Computed values

r2SCAN+rVV10 gives tetragonal (P42/nmc) ZrO2 with Al on 12.5% of the cation sites and compensating vacancies on 3.12% of the O sites (clamped to the polar phase's (001) plane at +2% biaxial strain, in its own lowest orientation, one quasi-random Zr28Al4O62 cell) (remark: not checked against measurements; the tetragonal cell is distorted, and is tetragonal only on average) a calculated band gap (counting any defect levels) of 4.22 eV.
transition-state theory on rev-vdW-DF2//r2SCAN+rVV10 gives the reaction O-H* + SnEt4 → O-SnEt3* + C2H6 (first ligand exchange) on low-cristobalite SiO2(101) carrying 4.9 single (Q³) SiOH groups per 100 Å² (1.63 nm² supercell) (remark: r2SCAN+rVV10 missed its lab check on barriers) a log10 of the rate constant of crossing the barrier in s⁻¹ (from the adsorbed state, 100 °C) of 1.9, a log10 of the rate constant of crossing the barrier in s⁻¹ (from the adsorbed state, 200 °C) of 4.1, a log10 of the rate constant of crossing the barrier in s⁻¹ (from the adsorbed state, 300 °C) of 5.6 and a log10 of the rate constant of crossing the barrier in s⁻¹ (from the adsorbed state, 400 °C) of 6.6.
rev-vdW-DF2 predicts that an ordered monolayer of the sulfonic acid C10H5F17O3S (R-SO3H → RSO3* + H*, R = 1H,1H,2H,2H-perfluorodecyl, H* on a surface anion) on bare rutile SnO2(110) (1.86 molecules per nm², 2 per cell) (remark: sensitive to the slab's thickness) has a number of gauche bonds in the tails of 0 per cell, a mean number of bonds to the surface of 2 per molecule and a mean bond length from the molecule's O to the surface's Sn of 2.21 Å.
DFT (r2SCAN) gives an O atom (bonded to 1 In and 3 Zn; to 2 In and 2 Zn without the defect; 3.72 Å from the defect) at an O vacancy (charge 0; the missing O was bonded to 3 In and 1 Zn; nearest metals In at 2.2 Å, In at 2.3 Å, Zn at 2.4 Å, Zn at 3.2 Å and Zn at 3.2 Å) in amorphous In-Ga-Zn oxide (In:Ga:Zn = 2:1:3) (remark: not checked against measurements; a learned potential made the glass; it may ionize in a larger cell; includes a lasting rearrangement of the glass; with the core hole its sign may differ) an initial-state O 1s binding-energy shift (relative to its element's mean in the defect-free film) of -0.33 eV and an initial-state O 1s binding-energy shift (relative to the same atom without the defect) of 0.09 eV.
PBEsol + Landauer transport predicts that Ag at the (21-31) twin boundary in hcp Ru (substituting for Ru, 1.07 solute atoms per nm²) (remark: the same calculation in r2SCAN missed its lab check on pure metals' clean boundaries; may not be converged) has a specific resistance added to the clean boundary's of 0.041 fΩ m², a specific resistance of 0.808 fΩ m², a mean electron reflection probability of 55.0 % and a Landauer conductance per area of 0.6802 ×10¹⁵ S/m².
ωB97M-V/C-PCM//B3LYP-D4 gives the aqueous oxidation of the Si-Si bond of Si(NH2)3-SiH3 (a cluster model of silicon-rich nitride) by H2O2 (3 further explicit waters, etchant at 1 mol/L, multistep oxidation) (remark: this method missed its lab check) a Gibbs energy of the reactant complex relative to the separated reactants (25 °C) of 20.8 kJ/mol, a Gibbs energy of the first transition state relative to the separated reactants (Si-O forms, 25 °C) of 52.6 kJ/mol, a Gibbs energy of the intermediate relative to the separated reactants (adduct, 25 °C) of -3.6 kJ/mol, a Gibbs energy of the second transition state relative to the separated reactants (Si-O forms, Si-Si breaks and O-O breaks, 25 °C) of 40.5 kJ/mol and a Gibbs energy of the product complex relative to the separated reactants (25 °C) of -571.3 kJ/mol.
PBEsol on rescaled r2SCAN geometries gives a free-standing 1.2 nm thick (11-20) film of Ni2Al3 (P-3m1) (6 atomic layers, 300 K, current along [0001]) (remark: not checked against measurements) a ballistic conductance per width (Fermi level shifted by -0.2 eV) of 10.5 G₀/nm, a ballistic conductance per width (Fermi level shifted by -0.1 eV) of 9.85 G₀/nm, a ballistic conductance per width (Fermi level shifted by +0.1 eV) of 8.58 G₀/nm and a ballistic conductance per width (Fermi level shifted by +0.2 eV) of 8.65 G₀/nm.
RPBE//rev-vdW-DF2 predicts that the reaction SiH4* + F* → SiH3* + HF* on Rh(111) precovered with 11.9 F per nm² (1.01 nm² cell) (remark: an adsorbed state may be short-lived; a lower path, on which other bonds change too, may exist) has a reverse activation barrier from the separately adsorbed products of 2.93 eV.
HSE06+D3(BJ) predicts that an O DB with two Hf back bonds near the amorphous HfO2/monolayer MoS2 interface (1.2 Å into the amorphous HfO2 from interface 1, total charge 0, reaction: O-H + H′2 → O-H′ + HH′) (remark: one path at one site in one model; not checked against measurements) has a forward barrier of 1.25 eV, a reverse barrier of 1.25 eV and a reaction energy (final less initial state) of 0.00 eV.
DFT-PBEsol gives the band of the rock of CH3 bonded to two Zn (mixed with the motion of the slab's own bonds; the lower in wavenumber of 2 such; one mode per cell) at the reacting site after the step AlMe2* → AlMe* + Me* (earlier: AlMe3 monomer dissociates at its bond to Me) on uncovered amorphous InGaZnO4 (cell area 1.2 nm²) (remark: such values missed their lab check in r2SCAN+rVV10; one small patch, and a learned potential made the glass; the product may have lower forms) a harmonic wavenumber of 586 cm-1.
DFT-PBEsol gives an uncharged 180° domain wall in an SnS-type monolayer of Sn2SeTe (Sn and Se above, Sn and Te below) (started on a row with a lower metal, two walls per 6 cells) (remark: not checked against measurements; the wall may be at a saddle, and functionals differ widely) a wall energy (negative if stripes are preferred) of 7.99 meV/Å and a peak polar displacement between the walls as a share of the uniform layer's of 0.62.
rev-vdW-DF2 gives the reaction Cu(acac)* → Cu(CH3C(O)CHC(CH2)O)* + H* on Al/Cu-terminated η2-CuAl(001) (axes b < c < a) (acac: acetylacetonate) (remark: this method missed its lab check) an activation barrier from the adsorbed reactant of 1.03 eV.
DFT (r2SCAN) gives C on a lattice site paired with Sb on a lattice site (CSi–SbSi) in diamond cubic silicon (M_tot = 1 μ_B at q = 0, M_tot = 0 μ_B at q = -1) (remark: one charge would lose its carrier to a band; this method missed its lab check) a transition level above valence band (0/-1) of 0.84 eV and a transition level below conduction band (0/-1) of -0.07 eV.
RPBE//rev-vdW-DF2 gives the reaction Mo(N(CH3)2)4* → Mo(N(CH3)2)3* + N(CH3)2* on Mo(110) precovered with 11.4 Si per nm² (1.75 nm² cell) (remark: the surface itself rearranges; DFT didn't follow the whole path) an energy of the transition state relative to the gas-phase reactant of 1.02 eV.
r2SCAN-D4//ωB97X-D3(BJ) gives the gas-phase abstraction SiH(N(CH3)2)3 + Cl → Si(N(CH3)2)3 + HCl a reaction enthalpy at 298 K of -55.3 kJ/mol.
DFT (r2SCAN) gives Ti at the Cd position (TiCd) in zinc blende cadmium telluride (F-43m, No. 216) (M_tot = 1 μ_B at q = +1, M_tot = 2 μ_B at q = 0) (remark: from an extrapolated curve; such barriers missed their lab check, and real ones can be far lower) a classical capture barrier from the configuration-coordinate curves (hole capture at charge 0) of 0.28 eV.